DFT results

A (0 1 0)-oriented surface of PtSeTe (space group P21/m) (slab thickness = 7.8 Å) was studied in LDA+SOC, where its E_vac − EF equals 5.2 eV.
Within DFT-PBEsol, the (100) surface of Ag3Te (space group I4/mmm) (4.3 Å film) is found to have an E_vac − EF of 4.1 eV.